First-principles data

Formula	Space group	Functional	Average DOS within approximately ±0.2 eV of the Fermi level [states/eV per atom]
Lu2Ni2Ga	Immm	HISS	0.355